zincite (zinc(II) oxide), Ag-for-Zn substitution next to an In-for-Zn substitution (Ag_{Zn}–In_{Zn}), charge +1, spin 1/2, about C1 symmetry, nucleus: Zn with 4 O at 1.95 to 1.99 Å, 3.05 Å from the atom with the most spin
functional: DFT-HSE06
remark: the sign means little, as η is near 1
⁶⁷Zn quadrupolar coupling constant CQ: -7.02 MHz
electric field gradient asymmetry parameter: 0.92